Computed values

| compound | symmetry | theory | result |
|---|---|---|---|
| La5IrGa2 | Pbam | r2SCAN meta-GGA | unscreened plasma energy of free electrons 2.00 eV; least unscreened plasma energy over polarisations 1.91 eV; lowest plasmon 12.05 eV; plasmonic quality −ε1/ε2 at 633 nm 0.20; sunlight absorbed by an opaque piece 42 %; daylight through a 10 nm film 28 % |
| LiMnP2O7 | C2 | r2SCAN+U | electron mass (at 25° from the normal to the ab plane) 0.58 m_e; electron mass (along b) 0.78 m_e |